Simulation summary

Compound & Space group & System & Theory & Result \\
\hline
FeIr2Co & #59 & +2% biaxial strain in (001), no Poisson relaxation & PBEsol+DMFT & maximum dynamically screened moment of a d shell in the paramagnetic state 1.554 Bohr magnetons; maximum instantaneous local moment of a d shell 2.282 Bohr magnetons; quasiparticle mass enhancement 1/Z 2.443 \\
CoCu2In3 & #164 & - & PET-OMat-S (machine-learned potential) & elastic stiffness constant C44 19.71 GPa; ν_VRH 0.394; longitudinal acoustic velocity (polycrystalline average) 3.648 km/s; polycrystalline shear wave velocity 1.524 km/s; elastic Debye temperature θD 202.0 K \\